Calculated properties

Within HSE06@PBE, a sheet of Mo<sub>2</sub>WS<sub>6</sub> is found to have an E<sub>vac</sub> − E<sub>VBM</sub> of 6.04 eV. hexagonal ScPSe<sub>2</sub>Te<sub>2</sub> (P-6m2) was studied in PBE+D3(BJ), where its DOS near E<sub>F</sub> (about ±0.2 eV) equals 0.654 states/eV per atom. monoclinic NbTaLa<sub>2</sub>O<sub>8</sub> (C2) (same cell size and shape as Y<sub>2</sub>TaNbO<sub>8</sub>) was studied in B3LYP, where its theoretical E<sub>g</sub> (direct) equals 5.833 eV. monoclinic HfGa<sub>4</sub>O<sub>8</sub> (C2/m) was studied in rSCAN, where its theoretical E<sub>g</sub> (direct) equals 3.542 eV. Within TPSS, tetragonal ordered Ta<sub>0.5</sub>Nb<sub>0.5</sub>Ru (P4/mmm) is found to have a DOS near E<sub>F</sub> (about ±0.2 eV) of 0.861 states/eV per atom and a Fermi-surface average of v<sub>F</sub> of 4.024 10⁵ m/s. tetragonal ordered W<sub>0.5</sub>Mo<sub>0.5</sub>O<sub>3</sub> (P4/mmm) (under an applied pressure of 5 GPa) was studied in GGA-PBE, where its cell volume per atom equals 13.8 Å3/atom. Within r2SCAN+rVV10, rhombohedral ordered InSe<sub>0.5</sub>S<sub>0.5</sub> (R3m) is found to have a heat of formation of -0.69 eV per atom. Within DFT-LDA, WC-type NbN (P-6m2) (+1% uniaxial strain along [0001]) is found to have a DOS near E<sub>F</sub> (about ±0.2 eV) of 0.116 states/eV per atom, a ΔE vs. the undeformed cell of 2.498 meV per atom and a σ<sub>uniaxial</sub> (tensile > 0) of 7.648 GPa. Within Stillinger-Weber (force field), rhombohedral ordered Hg<sub>0.5</sub>Zn<sub>0.5</sub>Te (R3m) (+2.4% biaxial strain parallel to (0001)) is found to have a cell volume per atom of 31.6 Å3/atom. tetragonal ordered Sc<sub>0.5</sub>Ga<sub>0.5</sub>N (P4/mmm) (same cell size and shape as ScInN<sub>2</sub>) was studied in GGA-PBE (remark: doubtful), where its DOS near E<sub>F</sub> (about ±0.2 eV) equals 0.085 states/eV per atom. Within GGA-PBE, orthorhombic Al<sub>2</sub>NiPt (Pmn2<sub>1</sub>) (+1% biaxial strain parallel to (100)) is found to have a cell volume per atom of 14.2 Å3/atom. monoclinic V<sub>2</sub>WNbO<sub>8</sub> (P2/m) was studied in GGA-PBE, where its a equals 4.748 Å, its unit cell dimension b equals 2.935 Å, its c-axis lattice parameter equals 9.494 Å, its volumetric mass density equals 6.362 g/cm^3, its mean nearest-neighbour distance equals 1.971 Å and its conventional-cell β equals 91.31 degrees. Within AM05, Mn6SSe4Te (P3m1) (on the lattice of Zn6SSe4Te) is found to have a theoretical energy gap of 0.00 eV. Within PBEsol+D3(BJ), trigonal Si<sub>6</sub>GeC<sub>5</sub> (P31m) is found to have a direction-averaged hole mass m<sub>h</sub> (harmonic mean) of 0.538 mₑ. cubic Ta (Im-3m) was studied in revPBE, where its bulk modulus equals 196 GPa. Measurements on it find a bulk modulus of 196.3 GPa (bcc, polycrystal, 298 K). Mg4ZrSnO8 (F-43m) was studied in GGA-PBEsol, where its effective mass of electrons equals 0.32 mₑ. orthorhombic MoWNb<sub>2</sub>S<sub>8</sub> (Pmm2) was studied in optB88-vdW (remark: doubtful: it includes the strain energy of another functional's geometry), where its heat of formation equals -1.15 eV per atom. Within PBE+D3(BJ), hexagonal ordered In<sub>0.5</sub>Ga<sub>0.5</sub>S (P-6m2) (+1.5% biaxial strain parallel to (0001)) is found to have a relative change in the (0001) interplanar spacing of -0.932 %. Within GGA-PBEsol, SnSi5Ge6 (Cm) is found to have a heat of formation of 0.04 eV per atom. Within PET-OMAD-S (machine-learned potential), trigonal Mo<sub>3</sub>WTaAs<sub>5</sub> (P3m1) is found to have a bulk modulus of 188 GPa. monoclinic ordered Zr<sub>0.5</sub>Hf<sub>0.5</sub>Si (Pm) was studied in GGA-PBE, where its DOS near E<sub>F</sub> (about ±0.4 eV) equals 0.281 states/eV per atom. rhombohedral ordered Ge<sub>0.125</sub>Si<sub>0.875</sub> (R3) (+1.6% biaxial strain parallel to (0001)) was studied in GFN1-xTB (tight binding), where its DOS near E<sub>F</sub> (about ±0.2 eV) equals 0.093 states/eV per atom, its ΔE vs. the undeformed cell equals 3.948 meV per atom and its mean biaxial stress (tension positive) equals 1.899 GPa. rhombohedral FeRhBa<sub>3</sub>O<sub>6</sub> (R-3c) was studied in r2SCAN meta-GGA, where its net magnetic moment μ equals 0.46 Bohr magnetons per atom. Within MACE-MPA-0 (machine-learned potential), orthorhombic MgSn<sub>2</sub>CdO<sub>4</sub> (Imm2) is found to have a cell volume per atom of 17.8 Å3/atom.